Computed values

| Formula | Space group | Method | E_form [eV atom⁻¹] |
|---|---|---|---|
| RuSc₆Se₂ | P6̄2m | r2SCAN | -0.94 |